Computed values

Crystal  Symmetry  Theory  Result  experimental value
RbPbAu3Si2Te6  P312  r2SCAN+rVV10  crystallographic density Dx 6.66 g/cm^3; signed distance to the hull of all other phases (positive above) 30 meV atom⁻¹; cohesive energy 3.36 eV/atom  -
Ba2MnTe6  Amm2  r2SCAN+rVV10  crystallographic density Dx 5.87 g/cm^3; signed distance to the hull of all other phases (positive above) 83 meV atom⁻¹; cohesive energy 3.56 eV/atom; total density of states (TDOS) at EF 0.16 per eV per atom  -
GaZnKSi3As2Se  P3m1  r²SCAN  crystallographic density Dx 3.89 g/cm^3; signed distance to the hull of all other phases (positive above) 86 meV atom⁻¹; cohesive energy 3.47 eV/atom  -
TcMoSi  P-62m  r²SCAN  crystallographic density Dx 8.79 g/cm^3; signed distance to the hull of all other phases (positive above) 88 meV atom⁻¹; cohesive energy 5.84 eV/atom; total density of states (TDOS) at EF 0.68 per eV per atom  -
GaSbS  Pbam  r2SCAN+rVV10  crystallographic density Dx 4.76 g/cm^3; signed distance to the hull of all other phases (positive above) 34 meV atom⁻¹; cohesive energy 3.45 eV/atom  -
NbZrN2  R-3m  r²SCAN  crystallographic density Dx 7.75 g/cm^3; signed distance to the hull of all other phases (positive above) 109 meV atom⁻¹; cohesive energy 6.96 eV/atom; total density of states (TDOS) at EF 0.35 per eV per atom  -
Tc4ZrMg  P6_3mc  r²SCAN  crystallographic density Dx 8.48 g/cm^3; cohesive energy 5.58 eV/atom; total density of states (TDOS) at EF 0.918 per eV per atom  -
VFeO3  R3c  r2SCAN+U  crystallographic density Dx 5.06 g/cm^3; signed distance to the hull of all other phases (positive above) 16 meV atom⁻¹  -
ZnBi3PbLi3Cl16  P2  r2SCAN+rVV10  crystallographic density Dx 4.30 g/cm^3; signed distance to the hull of all other phases (positive above) 26 meV atom⁻¹; cohesive energy 3.06 eV/atom  -
Au2Ag3Sb  P-62m  r2SCAN+rVV10  crystallographic density Dx 12.71 g/cm^3; signed distance to the hull of all other phases (positive above) 84 meV atom⁻¹; cohesive energy 3.30 eV/atom; total density of states (TDOS) at EF 0.31 per eV per atom  -
CuCs2O2  Immm  r2SCAN+U  crystallographic density Dx 4.58 g/cm^3; signed distance to the hull of all other phases (positive above) 56 meV atom⁻¹  -
GaMgCsTe3  Cmcm  optB86b-vdW  crystallographic density Dx 4.87 g/cm^3  -
GdNi2O5  Pbam  r2SCAN+U  crystallographic density Dx 6.92 g/cm^3  -
CsZnInTe3  C2/c  r²SCAN  crystallographic density Dx 4.97 g/cm^3; signed distance to the hull of all other phases (positive above) 1 meV atom⁻¹; cohesive energy 2.71 eV/atom  -
TaTlO3  P4_12_12  r²SCAN  crystallographic density Dx 9.53 g/cm^3; signed distance to the hull of all other phases (positive above) -59 meV atom⁻¹; cohesive energy 6.19 eV/atom  -
KBOF3  P-1  r2SCAN+rVV10  crystallographic density Dx 2.42 g/cm^3; signed distance to the hull of all other phases (positive above) 115 meV atom⁻¹; cohesive energy 4.88 eV/atom  -
Pd2Co  Immm  r²SCAN  crystallographic density Dx 10.85 g/cm^3; signed distance to the hull of all other phases (positive above) 32 meV atom⁻¹; cohesive energy 4.30 eV/atom; total density of states (TDOS) at EF 0.61 per eV per atom  -
Bi2O5Te  C2/c  r2SCAN+rVV10  crystallographic density Dx 8.01 g/cm^3; signed distance to the hull of all other phases (positive above) -9 meV atom⁻¹; cohesive energy 4.05 eV/atom  Bi2O5Te (smirnite, Aem2): density 7.78 g/cm³ (specific gravity)
Cs3As7  Cmc2_1  r²SCAN  crystallographic density Dx 3.66 g/cm^3; signed distance to the hull of all other phases (positive above) 59 meV atom⁻¹; cohesive energy 2.66 eV/atom  -
AlC6As  P63mc  r²SCAN  crystallographic density Dx 2.10 g/cm^3; signed distance to the hull of all other phases (positive above) 1141 meV atom⁻¹; cohesive energy 5.53 eV/atom  -
Zn2GeTe4  I-4  r2SCAN+rVV10  crystallographic density Dx 5.72 g/cm^3; signed distance to the hull of all other phases (positive above) 15 meV atom⁻¹; cohesive energy 2.80 eV/atom  -
ZrNb8  P-31m  r²SCAN  crystallographic density Dx 8.32 g/cm^3; signed distance to the hull of all other phases (positive above) 37 meV atom⁻¹; cohesive energy 6.31 eV/atom; total density of states (TDOS) at EF 1.35 per eV per atom  -
X2-scandium oxyorthosilicate  -  r²SCAN  crystallographic density Dx 3.51 g/cm^3; signed distance to the hull of all other phases (positive above) 15 meV atom⁻¹; cohesive energy 6.92 eV/atom  density 3.49 g/cm³
CdSbAs  Pna2_1  r²SCAN  crystallographic density Dx 5.44 g/cm^3; signed distance to the hull of all other phases (positive above) 22 meV atom⁻¹; cohesive energy 2.25 eV/atom  -